## Mg2NH (space group Pmmn)
r²SCAN+U, scaled to measurement results
energy of Mn²⁺'s emission from r2SCAN+U: 1.94 eV

## ZnCaSrF6 (space group Cmcm)
r²SCAN+U, scaled to measurement results
energy of Mn²⁺'s emission from r2SCAN+U: 2.09 eV

## Cd3MgCl8 (space group R-3m)
r²SCAN+U, scaled to measurement results
energy of Mn²⁺'s emission from r2SCAN+U: 1.88 eV

## KCdPO4 (space group P63)
r²SCAN+U, scaled to measurement results
energy of Mn²⁺'s emission from r2SCAN+U: 2.26 eV

## CdCs3Br4Cl (space group I4/mcm)
r²SCAN+U, scaled to measurement results
energy of Mn²⁺'s emission from r2SCAN+U: 2.33 eV

## Mg3(BO3)F3 (space group P63/m)
r²SCAN+U, scaled to measurement results
energy of Mn²⁺'s emission from r2SCAN+U: 1.87 eV

## Cd3Zn3B4O12 (space group R3)
r²SCAN+U, scaled to measurement results
energy of Mn²⁺'s emission from r2SCAN+U: 1.84 eV

## Pb3ZnSnGe4O14 (space group C2)
r²SCAN+U, scaled to measurement results
energy of Mn²⁺'s emission from r2SCAN+U: 1.84 eV